Relaxed structures from a DFT study of an extra F atom in amorphous W2N

They can include metastable forms, forms that only their symmetry keeps from distorting, and reference structures, such as a clean host or a free molecule. Many lattices were held, and may come from another functional. Learned potentials proposed many of the starting structures, and made any amorphous part.

A cell of the glass with one added F atom (1 F, 36 N and 72 W atoms), relaxed in r2SCAN:
109
Lattice="11.146 -0.1408 -0.1651 -0.1446 11.2553 0.0448 -0.1724 0.0462 11.4868" pbc="T T T"
N 0.994 5.771 0.214
W 6.769 1.232 0.311
W 7.391 8.305 0.347
W 1.34 7.604 0.635
W 10.339 9.033 0.551
W 3.788 4.031 0.739
W 4.312 7.63 0.822
W 6.435 5.861 1.007
W 5.338 10.312 1.188
W 8.472 3.822 1.314
N 3.238 5.882 1.314
N 3.317 10.961 1.326
W 9.553 0.655 1.414
N 0.535 0.959 1.826
W 8.919 6.593 1.761
N 0.965 9.299 1.783
N 7.069 9.595 1.901
W -0.058 2.93 1.973
W 5.926 3.185 1.963
W 1.567 5.166 2.244
W 2.881 9.396 2.497
W 4.507 1.077 2.559
W 8.855 9.384 2.809
W 4.436 5.754 2.936
N 4.092 7.751 2.901
W 7.2 0.326 3.015
W 6.136 8.097 2.984
W 0.202 7.727 3.192
W 0.291 10.629 3.17
N 1.396 3.222 3.367
W 10.065 4.869 3.423
W 8.629 2.478 3.511
W 7.101 5.15 3.523
N 5.31 4.037 3.836
W 3.177 3.473 4.009
N 0.819 5.876 3.988
W 8.684 7.124 4.333
N 4.054 1.656 4.427
N 3.035 9.957 4.417
N 0.66 0.897 4.494
W 9.827 0.171 4.626
W 6.121 2.323 4.71
W 4.882 10.674 4.678
N 5.559 8.838 4.817
W 2.644 6.191 4.908
W 0.27 2.737 5.141
N 9.617 3.421 5.075
W 1.616 8.762 5.187
W 7.416 9.692 5.263
W 10.247 8.973 5.445
W 6.293 7.183 5.615
W 2.064 0.025 5.656
W 5.143 4.785 5.807
W -0.041 6.259 5.809
W 8.236 4.672 5.861
N 3.085 7.753 6.1
W 8.429 1.784 6.169
W 3.914 2.081 6.506
N 3.877 11.188 6.537
W 2.252 4.279 6.587
W 8.703 7.263 6.926
W 6.037 0.253 6.996
N 9.849 5.384 7.047
N 0.724 3.136 7.281
W 6.41 3.047 7.38
W 4.194 6.743 7.436
W 8.757 10.533 7.498
W 1.666 7.308 7.58
N 9.957 8.814 7.586
W 0.719 10.085 7.575
W 10.538 1.713 7.812
W 6.46 8.781 7.875
W 6.729 5.713 8.094
W 3.315 0.047 8.449
W 8.838 3.814 8.363
W 0.389 5.04 8.354
N 2.308 9.312 8.408
N 10.583 11.088 8.437
W 4.12 4.175 8.501
N 6.998 10.644 8.546
W 2.095 2.356 8.932
N 8.496 6.589 8.864
N 5.543 7.36 8.873
W 7.761 1.312 9.052
N 0.342 7.025 9.232
W 5.022 1.891 9.289
W 9.927 7.879 9.434
W 3.779 8.575 9.394
F 7.516 8.673 9.802
N 0.138 2.329 9.887
N 10.123 4.465 9.889
W 5.477 10.636 9.9
W 2.233 6.253 9.956
N 2.088 0.383 10.081
W 6.652 3.794 10.274
W 5.126 6.009 10.251
W 9.705 10.836 10.255
N 3.551 4.798 10.355
W 8.55 5.564 10.599
W 9.427 2.645 10.757
N 2.556 8.146 10.881
N 8.392 0.688 11.025
N 5.163 9.035 11.117
N 2.309 2.735 11.177
W 0.712 3.954 11.154
W 0.668 0.998 11.326
N 5.113 2.709 11.35
N 9.047 7.537 11.345
W 3.572 1.194 11.365

A cell of the glass after its guest was taken out (36 N and 72 W atoms), relaxed in r2SCAN:
108
Lattice="11.146 -0.1408 -0.1651 -0.1446 11.2553 0.0448 -0.1724 0.0462 11.4868" pbc="T T T"
N 0.972 5.758 0.197
W 6.769 1.213 0.301
W 7.228 8.298 0.427
W 1.26 7.603 0.562
W 10.271 9.036 0.575
W 3.773 4.008 0.718
W 4.271 7.6 0.815
W 6.414 5.763 0.983
W 5.391 10.315 1.217
W 8.442 3.817 1.31
N 3.232 5.853 1.297
N 3.32 10.942 1.301
W 9.538 0.678 1.407
W 8.895 6.606 1.739
N 0.949 9.293 1.746
N 0.535 0.968 1.819
W 11.075 2.805 1.817
W 5.894 3.132 1.971
N 7.037 9.664 2.06
W 1.559 5.164 2.222
W 2.873 9.39 2.459
W 4.516 1.006 2.601
W 4.416 5.715 2.932
N 4.141 7.728 2.88
W 6.263 7.921 2.903
W 8.86 9.424 2.862
W 7.247 0.419 3.079
W 0.304 10.63 3.149
W 0.217 7.732 3.181
N 1.408 3.228 3.355
W 10.059 4.905 3.379
W 7.088 5.124 3.51
W 8.658 2.547 3.554
N 5.303 4.005 3.842
W 3.168 3.476 4.041
N 0.82 5.869 3.98
W 8.703 7.123 4.292
N 3.102 9.967 4.396
N 0.704 0.91 4.483
N 4.026 1.648 4.453
W 9.907 0.19 4.71
N 5.711 8.912 4.658
W 6.101 2.307 4.751
W 4.929 10.69 4.752
W 2.636 6.192 4.901
W 0.306 2.757 5.149
N 9.703 3.517 5.087
W 1.696 8.756 5.132
W 7.507 9.747 5.271
W 10.353 8.958 5.449
W 2.114 0.036 5.627
W 6.301 7.209 5.589
W 5.178 4.791 5.809
W -0.046 6.243 5.807
W 8.226 4.649 5.853
N 3.122 7.752 6.1
W 8.385 1.72 6.187
W 3.933 2.042 6.54
W 2.255 4.294 6.611
N 3.935 11.146 6.571
W 8.759 7.285 6.838
W 6.117 0.178 7.065
N 9.783 5.456 7.105
N 0.721 3.149 7.299
W 6.414 3.021 7.384
W 4.184 6.711 7.44
W 0.737 10.13 7.549
W 8.825 10.445 7.528
W 1.649 7.338 7.563
N 10.045 8.773 7.58
W 10.541 1.683 7.775
W 6.608 8.63 7.917
W 6.738 5.718 8.096
W 8.795 3.813 8.345
W 0.328 5.061 8.354
N 2.301 9.306 8.39
W 3.322 0.044 8.464
W 4.149 4.149 8.492
N 10.628 11.088 8.483
N 7.115 10.522 8.653
N 8.139 7.137 8.848
W 2.077 2.343 8.939
N 5.511 7.363 8.913
W 7.768 1.273 9.052
N 0.337 7.082 9.215
W 5.043 1.823 9.313
W 3.76 8.563 9.386
W 9.905 7.946 9.48
N 0.087 2.329 9.881
N 10.041 4.538 9.874
W 2.208 6.217 9.899
W 5.549 10.527 9.908
N 2.075 0.378 10.082
W 5.103 5.984 10.245
W 6.626 3.765 10.268
N 3.536 4.776 10.338
W 9.689 10.811 10.256
W 8.45 5.694 10.495
W 9.357 2.727 10.772
N 2.546 8.094 10.862
N 8.424 0.745 11.015
N 2.285 2.729 11.149
W 0.673 3.948 11.124
N 5.119 8.996 11.135
W 0.659 1.018 11.326
N 5.093 2.67 11.349
N 8.885 7.604 11.325
W 3.545 1.177 11.375

A cell of the glass after its guest was taken out (36 N and 72 W atoms), relaxed in r2SCAN:
108
Lattice="11.146 -0.1408 -0.1651 -0.1446 11.2553 0.0448 -0.1724 0.0462 11.4868" pbc="T T T"
N 0.973 5.756 0.194
W 6.766 1.212 0.303
W 7.219 8.299 0.427
W 1.257 7.603 0.553
W 10.268 9.035 0.576
W 3.772 4.009 0.719
W 4.268 7.6 0.813
W 6.414 5.759 0.983
W 5.395 10.315 1.218
W 8.44 3.811 1.318
N 3.234 5.854 1.294
N 3.322 10.941 1.303
W 9.534 0.685 1.41
W 8.885 6.617 1.735
N 0.948 9.294 1.741
N 0.533 0.967 1.823
W 11.074 2.805 1.819
W 5.892 3.132 1.974
N 7.04 9.668 2.064
W 1.56 5.166 2.217
W 2.873 9.388 2.455
W 4.526 1.004 2.605
W 4.419 5.716 2.93
N 4.143 7.728 2.878
W 6.267 7.921 2.905
W 8.864 9.432 2.87
W 7.255 0.429 3.086
W 0.302 10.628 3.149
W 0.224 7.735 3.18
N 1.413 3.23 3.346
W 10.06 4.923 3.355
W 7.09 5.129 3.514
W 8.664 2.565 3.572
N 5.304 4.006 3.843
W 3.17 3.477 4.039
N 0.824 5.867 3.978
W 8.711 7.129 4.29
N 3.114 9.967 4.391
N 0.712 0.909 4.486
N 4.022 1.647 4.454
W 9.922 0.194 4.743
N 5.718 8.909 4.662
W 6.099 2.306 4.756
W 4.938 10.687 4.755
W 2.637 6.188 4.898
W 0.323 2.76 5.146
N 9.759 3.575 5.065
W 1.706 8.754 5.118
W 7.516 9.745 5.271
W 10.369 8.949 5.46
W 2.123 0.031 5.618
W 6.311 7.205 5.593
W 8.235 4.636 5.849
W 5.175 4.794 5.809
W -0.047 6.232 5.807
N 3.118 7.753 6.101
W 8.36 1.705 6.195
W 3.927 2.041 6.541
W 2.255 4.297 6.615
N 3.937 11.144 6.571
W 8.764 7.279 6.84
W 6.114 0.174 7.069
N 9.777 5.455 7.111
N 0.722 3.141 7.294
W 6.407 3.022 7.386
W 4.174 6.713 7.439
W 0.731 10.138 7.547
W 8.824 10.444 7.529
W 1.626 7.352 7.55
N 10.036 8.773 7.592
W 10.53 1.689 7.769
W 6.607 8.624 7.92
W 6.733 5.714 8.094
W 8.792 3.807 8.337
W 0.323 5.054 8.359
N 2.294 9.309 8.387
W 3.318 0.045 8.463
W 4.15 4.146 8.492
N 10.624 11.094 8.485
N 7.117 10.517 8.657
N 8.13 7.145 8.845
W 2.075 2.342 8.941
N 5.507 7.357 8.912
W 7.763 1.268 9.058
N 0.333 7.075 9.216
W 5.04 1.818 9.316
W 3.753 8.561 9.38
W 9.906 7.941 9.486
N 0.082 2.328 9.882
N 10.034 4.538 9.872
W 2.203 6.202 9.876
W 5.547 10.522 9.906
N 2.073 0.38 10.084
W 5.104 5.98 10.247
W 6.623 3.761 10.272
N 3.538 4.774 10.341
W 9.692 10.813 10.259
W 8.444 5.697 10.488
W 9.352 2.728 10.77
N 2.545 8.078 10.853
N 8.423 0.743 11.018
N 2.283 2.729 11.149
W 0.67 3.946 11.12
N 5.109 8.997 11.134
W 0.659 1.02 11.33
N 8.877 7.608 11.321
W 3.543 1.177 11.379
N 5.091 2.668 11.352

A cell of the glass with one added F atom (1 F, 36 N and 72 W atoms), relaxed in r2SCAN:
109
Lattice="11.146 -0.1408 -0.1651 -0.1446 11.2553 0.0448 -0.1724 0.0462 11.4868" pbc="T T T"
N 1.14 5.629 0.112
W 6.722 1.199 0.345
W 7.141 8.431 0.437
W 1.023 7.499 0.557
W 3.851 4.043 0.679
W 4.315 7.679 0.7
W 10.224 9.036 0.724
W 6.502 5.787 0.929
W 8.524 3.771 1.266
N 3.369 5.9 1.266
W 5.368 10.329 1.308
W 9.533 0.694 1.453
N 3.345 11.043 1.487
W 8.94 6.674 1.582
N 1.004 9.285 1.737
N 0.515 0.95 1.857
W 5.924 3.235 1.937
W 0.004 2.942 1.956
N 7.089 9.701 2.074
W 1.672 5.174 2.161
W 2.906 9.38 2.457
W 4.641 1.106 2.641
N 4.237 7.819 2.801
W 4.512 5.819 2.907
W 6.375 7.913 2.972
W 8.923 9.451 2.957
W 7.343 0.519 3.146
W 10.118 4.942 3.188
W 0.292 7.728 3.201
W 0.321 10.611 3.175
N 1.522 3.233 3.27
W 7.192 5.168 3.471
W 8.814 2.624 3.634
N 5.367 4.103 3.812
N 0.849 5.84 3.917
W 3.275 3.517 3.98
W 8.794 7.101 4.269
N 0.793 0.916 4.443
N 3.205 9.968 4.382
N 4.145 1.705 4.472
W 6.186 2.409 4.73
N 5.871 8.964 4.663
W 5.018 10.71 4.787
W 10.057 0.206 4.925
W 2.612 6.133 4.879
N 10.046 3.84 5.039
W 0.454 2.784 5.059
W 1.734 8.785 5.082
W 7.645 9.834 5.22
W 10.394 8.852 5.536
W 2.148 0.014 5.6
W 6.352 7.185 5.69
W 8.292 4.566 5.842
W 5.211 4.827 5.787
W -0.144 6.028 5.758
N 2.986 7.674 6.108
W 8.253 1.555 6.225
W 3.956 2.05 6.512
W 2.341 4.26 6.61
N 3.916 11.153 6.575
W 8.701 7.2 6.894
N 5.32 8.341 6.991
W 6.039 0.087 7.167
N 9.757 5.382 7.21
N 0.783 3.082 7.269
W 6.4 2.941 7.384
W 4.138 6.715 7.457
W 1.552 7.223 7.503
W 0.657 10.204 7.514
N 10 8.7 7.618
W 8.642 10.266 7.626
W 10.505 1.636 7.69
W 6.737 5.57 8.132
W 8.817 3.655 8.309
W 0.324 4.824 8.277
N 2.098 9.248 8.363
W 3.239 0.056 8.475
W 4.238 4.149 8.473
W 6.435 8.334 8.477
N 10.508 11.061 8.45
N 6.904 10.388 8.747
W 2.123 2.301 8.92
N 8.06 6.92 8.938
W 7.694 1.139 9.143
W 5.027 1.787 9.318
F 0.241 7.342 9.259
W 3.519 8.536 9.393
W 9.533 8.173 9.534
N 0.147 2.25 9.83
N 10.126 4.434 9.824
W 2.258 6.081 9.879
W 5.192 6.185 10.114
W 5.327 10.374 10.111
N 2.068 0.316 10.158
W 9.622 10.841 10.226
W 6.68 3.704 10.265
N 3.686 4.824 10.291
W 8.602 5.523 10.511
N 5.479 8.248 10.49
W 9.427 2.557 10.706
N 8.474 9.243 10.845
N 2.413 7.952 10.901
N 8.365 0.699 11.13
N 2.37 2.731 11.121
W 0.717 3.852 11.075
N 5.105 2.652 11.333
W 0.666 0.989 11.366
W 3.581 1.14 11.422
N 9.978 7.137 11.353

A cell of the glass after its guest was taken out (36 N and 72 W atoms), relaxed in r2SCAN:
108
Lattice="11.146 -0.1408 -0.1651 -0.1446 11.2553 0.0448 -0.1724 0.0462 11.4868" pbc="T T T"
N 10.131 7.036 -0.085
N 1.153 5.649 0.11
W 6.724 1.203 0.337
W 1.026 7.54 0.439
W 7.154 8.428 0.419
W 3.833 4.073 0.664
W 4.312 7.696 0.688
W 10.21 9.009 0.724
W 6.494 5.793 0.927
W 8.492 3.729 1.277
N 3.357 5.926 1.277
W 5.373 10.327 1.297
W 9.522 0.684 1.445
N 3.344 11.049 1.484
W 8.927 6.634 1.576
N 0.992 9.255 1.719
N 0.506 0.938 1.858
W 5.899 3.242 1.926
W 0.005 2.93 1.959
N 7.086 9.686 2.06
W 1.652 5.178 2.154
W 2.887 9.384 2.445
W 4.646 1.094 2.649
N 4.23 7.837 2.791
W 4.497 5.839 2.916
W 6.378 7.902 2.982
W 8.912 9.435 2.966
W 7.347 0.52 3.145
W 10.098 4.929 3.188
W 0.271 7.722 3.188
W 0.312 10.598 3.169
N 1.508 3.237 3.286
W 7.172 5.162 3.479
W 8.824 2.62 3.635
N 5.349 4.101 3.811
N 0.822 5.834 3.911
W 3.26 3.528 3.998
W 8.775 7.09 4.279
N 0.787 0.903 4.438
N 3.213 9.991 4.369
N 4.136 1.711 4.476
W 6.187 2.403 4.723
N 5.871 8.965 4.67
W 5.031 10.713 4.794
W 2.568 6.112 4.883
W 10.078 0.177 4.968
W 1.76 8.776 5.047
W 0.448 2.76 5.11
N 10.053 3.839 5.054
W 7.667 9.815 5.231
W 10.423 8.814 5.541
W 2.161 0.02 5.576
W 10.969 5.884 5.586
W 6.333 7.189 5.69
W 8.284 4.56 5.839
W 5.198 4.813 5.801
N 2.975 7.662 6.091
W 8.268 1.543 6.229
W 3.947 2.065 6.517
N 3.932 11.172 6.577
W 2.307 4.281 6.678
W 8.69 7.21 6.912
N 5.289 8.342 6.996
W 6.062 0.074 7.173
N 9.716 5.396 7.212
N 0.738 3.125 7.289
W 6.407 2.925 7.375
W 4.121 6.708 7.448
W 1.514 7.287 7.5
W 0.666 10.22 7.497
N 10.115 8.615 7.635
W 8.696 10.225 7.632
W 10.524 1.637 7.699
W 6.747 5.564 8.137
W 8.8 3.643 8.325
N 2.117 9.276 8.336
W 0.285 4.96 8.353
W 3.238 0.089 8.472
W 4.246 4.159 8.492
W 6.425 8.32 8.472
N 10.534 11.056 8.469
N 6.947 10.361 8.75
W 2.116 2.342 8.932
N 8.071 6.984 8.945
W 7.707 1.125 9.131
W 5.034 1.795 9.321
W 3.542 8.557 9.348
W 9.732 8.083 9.557
N 0.153 2.253 9.848
N 10.124 4.413 9.849
W 2.214 6.135 9.866
W 5.183 6.201 10.11
W 5.35 10.387 10.095
N 2.07 0.323 10.159
W 9.623 10.8 10.231
W 6.68 3.722 10.28
N 3.667 4.85 10.281
W 8.625 5.564 10.461
N 5.486 8.265 10.479
W 9.426 2.526 10.71
N 8.516 9.155 10.798
N 2.45 8.025 10.86
N 8.358 0.656 11.122
N 2.381 2.753 11.117
W 0.718 3.86 11.094
N 5.101 2.663 11.329
W 0.657 0.975 11.361
W 3.582 1.146 11.421

A cell of the glass with one added F atom (1 F, 36 N and 72 W atoms), relaxed in r2SCAN:
109
Lattice="11.2979 0.0015 0.185 0.0006 11.2636 0.0506 0.1836 0.0491 11.0177" pbc="T T T"
W 2.859 0.756 0.056
N 3.544 10.057 0.179
F 8.396 0.642 0.255
N 7.32 3.214 0.633
N 7.2 7.689 0.567
W 6.765 9.611 0.618
W 10.666 4.347 0.703
N 2.016 8.075 0.693
W 3.455 5.377 0.945
W 11.088 1.271 1.109
N 1.297 5.159 1.083
W 8.652 6.446 1.204
W 0.314 7.053 1.186
W 1.54 9.957 1.258
W 1.72 3.096 1.401
W 6.024 4.772 1.429
W 5.856 2.003 1.494
N 8.471 9.753 1.701
N 6.061 11.253 1.747
W 5.607 7.464 1.821
N 11.003 10.673 2.042
W 4.301 10.002 2.051
W 8.03 0.379 2.312
W 8.409 3.941 2.303
N 9.362 1.941 2.396
W 2.927 7.778 2.576
W 10.188 8.862 2.62
N 0.823 1.695 2.719
W 2.908 0.911 2.782
W 3.951 3.285 2.913
W 1.762 5.333 3.197
N 8.71 7.514 3.166
W 10.684 3.274 3.446
W 10.204 5.92 3.36
N 6.857 1.684 3.458
W 4.574 5.752 3.628
W 0.549 11.034 3.612
W 7.248 6.199 3.672
W 7.596 9.271 3.674
W 5.559 0.146 3.836
W 0.76 7.993 4.17
N 8.776 11.031 4.179
W 8.664 1.89 4.447
W 1.528 2.671 4.513
W 6.107 3.26 4.463
W 5.163 8.393 4.48
W 2.853 9.857 4.489
N 2.187 0.672 4.754
W 8.646 4.547 5.205
N 6.399 10.031 5.189
W 0.321 5.212 5.348
W 9.499 7.519 5.269
W 3.349 4.307 5.444
W 2.925 6.981 5.398
N 0.856 9.778 5.386
W 10.051 10.049 5.432
W 3.876 1.564 5.532
N 7.701 6.667 5.998
W 5.737 5.937 6.089
N 6.757 4.176 6.249
N 8.967 1.451 6.298
W 10.638 2.754 6.254
W 0.852 0.501 6.401
W 4.709 10.445 6.409
W 7.204 8.608 6.545
W 1.979 9.189 7.087
N 8.714 10.015 7.054
N 9.335 4.21 7.158
N 5 1.18 7.258
W 7.911 2.8 7.299
W 5.186 3.315 7.259
W 1.764 3.326 7.44
N 2.77 7.315 7.426
W 0.746 6.679 7.513
W 9.166 6.232 7.574
W 4.742 7.882 7.617
W 9.744 0.346 7.765
N 5.929 9.63 7.846
W 3.385 5.414 7.961
N 1.234 1.297 8.139
W 10.149 8.758 8.051
W 3.185 0.787 8.218
N 7.759 1.063 8.531
N 7.528 5.733 8.642
N 6.613 3.285 8.94
W 10.351 3.82 8.903
N 2.405 10.018 8.859
W 7.679 10.028 8.897
W 5.759 1.379 9.252
W 5.647 5.432 9.275
W 4.526 10.078 9.276
W 0.584 10.883 9.401
N 5.655 7.407 9.457
N 9.817 10.417 9.473
W 7.806 7.626 9.606
W 1.019 2.353 9.832
W 3.598 3.23 9.847
W 1.28 8.369 9.826
W 8.431 2.327 9.947
W 1.542 5.166 9.92
N 3.169 6.401 10.017
W 10.482 6.572 9.98
N 6.257 10.835 10.155
W 8.141 4.867 10.333
N 10.359 2.607 10.793
N 4.95 4.446 10.824
W 4.1 8.015 10.792
N 4.858 1.86 10.925
W 10.023 8.993 10.878
